First-principles data

Calculations on a KAs(001) slab (P2<sub>1</sub>2<sub>1</sub>2<sub>1</sub>) (d<sub>slab</sub> = 17.3 Å) with r²SCAN+D3(BJ) yield a surface formation energy of 0.34 J/m2.

With BEEF-vdW, we obtain for a MnMgSi(100) slab (P4/nmm) (d<sub>slab</sub> = 9.5 Å) (remark: doubtful: it includes the strain energy of another functional's geometry) a surface formation energy of 1.63 J/m2.

With PBEsol, we obtain for a CrCoP<sub>2</sub>(110) slab (Pmc2<sub>1</sub>) (d<sub>slab</sub> = 8.2 Å) a surface formation energy of 1.88 J/m2.

Calculations on a Sc<sub>2</sub>S(110) slab (P4/nmm) (d<sub>slab</sub> = 10.2 Å) with r2SCAN yield a surface formation energy of 0.90 J/m2.

With PBEsol, we obtain for a ZnAuSrSi<sub>2</sub>(100) slab (I-4m2) (d<sub>slab</sub> = 6.4 Å) a surface formation energy of 1.06 J/m2.

With SevenNet-l3i5 (machine-learned potential), we obtain for a ZnMg<sub>2</sub>O<sub>3</sub>(100) slab (P4/nmm) (d<sub>slab</sub> = 9.0 Å) a surface formation energy of 1.76 J/m2.

Calculations on a HfBe<sub>2</sub>(11-20) slab (P6/mmm) (d<sub>slab</sub> = 3.8 Å) with r2SCAN yield a surface formation energy of 2.56 J/m2.

Calculations on a NH<sub>4</sub>At(110) slab (P-43m) (d<sub>slab</sub> = 6.2 Å) with LDA (remark: doubtful: it includes the strain energy of another functional's geometry) yield a surface formation energy of 0.21 J/m2.

Calculations on a RhLaAsF(101) slab (P4/nmm) (d<sub>slab</sub> = 10.9 Å) with PET-MAD-S 1.6 (machine-learned potential) yield a surface formation energy of 0.84 J/m2.

Calculations on a ZnCuAuRh(110) slab (F-43m) (d<sub>slab</sub> = 8.5 Å) with PET-OMAD-S (machine-learned potential) yield a surface formation energy of 1.48 J/m2.

Calculations on an ordered Cd<sub>0.4</sub>Hg<sub>0.2</sub>Zn<sub>0.4</sub>Se(11-20) slab (R3m) (d<sub>slab</sub> = 6.3 Å) with MACE-MPA-0 (machine-learned potential) yield a surface formation energy of 0.24 J/m2.

With HSE12s, we obtain for the (010) surface of SrAgAl2Si (Imm2) (4.4 Å film) (remark: doubtful: it includes the strain energy of another functional's geometry) a surface formation energy of 0.88 J/m2.